{"formula": "Cd3Sc3Sb3SeS2", "sg": "Cm, #8", "xc": "r²SCAN", "mean electron mass [electron masses]": 0.23}
{"formula": "MgLa4Cu", "sg": "P4/mmm", "xc": "BEEF-vdW", "remark": "doubtful", "density of states within about 0.2 eV of the Fermi level [states/eV per atom]": 1.446}
{"formula": "Na2HfF6", "sg": "P-31m, #162", "xc": "PET-MAD-S 1.6 (machine-learned potential)", "lowest optical phonon at the zone centre (negative if imaginary) [cm⁻¹]": 72.21}
{"formula": "TiRu2PtAl2", "sg": "Cmmm, #65", "xc": "HSE", "shear modulus (Hill average) [GPa]": 130.4, "Young's modulus (Hill average) [GPa]": 329.2, "Poisson's ratio (Hill average)": 0.262, "longitudinal speed of sound in a polycrystal [km/s]": 6.348, "transverse speed of sound in a polycrystal [km/s]": 3.607, "elastic Debye temperature [K]": 498.0}
{"formula": "Mg2Li", "sg": "C2/c", "xc": "PET-OMAD-S (machine-learned potential)", "energy of formation [eV per atom]": -0.04}
{"formula": "CdZn3Hg2S5Se", "sg": "Cm", "xc": "r2SCANh+SOC", "calculated smallest direct gap [eV]": 1.421}
{"formula": "AuAsTe4", "sg": "C2/m, #12", "case": "+1.5% uniaxial strain along [100], other dimensions held", "xc": "optB86b-vdW", "density of states within about 0.2 eV of the Fermi level [states/eV per atom]": 0.508}
{"formula": "Cd4S3Te", "sg": "Amm2", "xc": "HSE", "volume [Å³ per atom]": 27.8}
{"formula": "ordered W0.5Mo0.5Si0.5Ge1.5", "sg": "Cm, #8", "xc": "PET-OMAD-S (machine-learned potential)", "shear modulus (Hill average) [GPa]": 138.9, "Young's modulus (Hill average) [GPa]": 333.3, "Poisson's ratio (Hill average)": 0.200, "longitudinal speed of sound in a polycrystal [km/s]": 6.068, "transverse speed of sound in a polycrystal [km/s]": 3.716, "elastic Debye temperature [K]": 501.3}
{"formula": "SrPdRhGe2", "sg": "I-4m2, #119", "case": "on the lattice of CaPdRhGe2", "xc": "r²SCAN", "resistivity from phonons at 300 K (in the basal plane) [μΩ cm]": 28.37, "resistivity from phonons at 300 K (along c) [μΩ cm]": 24.27, "electron-phonon coupling constant λ": 0.406, "electrons' mean free path at 300 K [nm]": 5.874}
{"formula": "Ti5Cu", "sg": "Cmmm, #65", "xc": "WC", "density of states within about 0.2 eV of the Fermi level [states/eV per atom]": 1.543}
{"formula": "Ta2NbRu", "sg": "P4/mmm", "case": "-1.5% biaxial strain in the (100) plane", "xc": "PET-OMAD-S (machine-learned potential)", "remark": "without LO-TO splitting", "top optical phonon [cm⁻¹]": 250}
{"formula": "ordered Y2NBr2.5Cl0.5", "sg": "Cm, #8", "xc": "HSE", "hole mass (harmonic mean over directions) [m_e]": 2.767, "energy of mixing from Y2NCl3 and Y2NBr3 in the C2/m structure [meV/atom]": -1.519}
{"formula": "ordered Mg0.5Cd0.5Se", "sg": "P-4m2, #115", "xc": "optB88-vdW", "energy of mixing from MgSe and CdSe in the F-43m structure [meV/atom]": -0.513}
{"formula": "FeCu2Pt", "sg": "P4/mmm, #123", "xc": "HSE", "net moment [μB per atom]": 0.96}
{"formula": "ZrO2", "sg": "P42/nmc", "case": "+1.5% shear strain between [100] and [001]", "xc": "AM05", "mean electronic relative permittivity": 5.536, "long-wavelength refractive index (mean over directions)": 2.353, "observed": "ZrO2 (tetragonal, P42/nmc): refractive index 2.05 (film, visible region, approximate); unstrained ZrO2 (tetragonal, P42/nmc): electronic permittivity 4.9 (average over directions)"}